DFT results

DFT (r2SCAN) run on GaAs (gallium monoarsenide) in F4̄3m, ordered alloy formed by replacing 1 out of every 8 Ga atoms with Be, F4̄3m Ga₇BeAs₈ cell, zero net charge, [111] tensile loading, transverse and shear stresses relaxed finished: lateral strain ε_lat parallel to [11̄0] at 1% axial extension = -0.2 %, lateral strain ε_lat parallel to [11̄0] at 2.5% axial extension = -0.5 %, lateral strain ε_lat parallel to [11̄0] at 5% axial extension = -1.0 %, lateral strain ε_lat parallel to [11̄0] at 7.5% axial extension = -1.4 %, lateral strain ε_lat parallel to [11̄0] at 10% axial extension = -1.6 %, lateral strain ε_lat parallel to [11̄0] at 12.5% axial extension = -1.8 %